Calculated properties

r2SCAN+rVV10 predicts that HBr on GaN(0001) where there are three F to every four outermost Ga atoms (coverage 0.95 per nm², reacted: split into Br (on Ga) and H (on F), 1 Br-H bond opened) (remark: not checked against measurements; the slab has an unscreened polarization field) has an energy change on reactive adsorption of the gas-phase molecule (negative if exothermic) of -1.88 eV.
r2SCAN+rVV10 predicts that WF6 adsorbed on hydroxylated monoclinic ZrO2(001), with 7.5 bridging OH per nm² (coverage 0.93 per nm², reacted: split into WOF5 (with O from the surface, on Zr) and F (on Zr), 1 W-F bond opened) (remark: not checked against measurements; other products may be lower) has an energy change on reactive adsorption of the gas-phase molecule (negative if exothermic) of -1.95 eV.
ωB97M-V//r2SCAN+rVV10 predicts that the SiH₂Cl₂/InAs(110) adsorption system with a bare substrate (coverage 0.64 per nm², reacted: split into SiH2Cl (on As) and Cl (on In), 1 Si-Cl bond opened) (remark: the same calculation in r2SCAN+rVV10 missed its lab check; other products may be lower) has an energy change on reactive adsorption of the gas-phase molecule (negative if exothermic) of -0.80 eV.
rev-vdW-DF2//r2SCAN+rVV10 predicts that SiH₂I₂* on bixbyite In₂O₃(111) fluorinated with 3.4 bridging F per nm² (coverage 0.56 per nm², reacted: split into SiH2I (on O) and I (on In), 1 I-Si bond opened) (remark: not checked against measurements; other products may be lower) has an energy change on reactive adsorption of the gas-phase molecule (negative if exothermic) of -2.21 eV.
r2SCAN+rVV10 gives SiH(NMe2)3 adsorbed on fluorinated rutile SnO2(110), with 4.7 terminal F and 4.7 bridging F per nm² (coverage 0.78 per nm², reacted: its Si on 1 F, rearranged, and in the adsorbate 1 Si-H bond opened and 1 N-H bond formed) (remark: not checked against measurements; electrons probably enter the slab's conduction band, so it's sensitive to the cell and method; depends on the slab's thickness; other products may be lower) an energy change on reactive adsorption of the gas-phase molecule (negative if exothermic) of -3.32 eV.